DFT results

Calculations on Ga<sub>4</sub>TeS<sub>3</sub>Se<sub>2</sub> (Cm) with revTPSS (remark: doubtful: it includes the strain energy of another functional's geometry) yield a ΔE<sub>mix</sub> vs. I41md Ga<sub>2</sub>S<sub>2</sub>Se and I41md Ga<sub>2</sub>Te<sub>2</sub>Se of 3.549 meV atom⁻¹.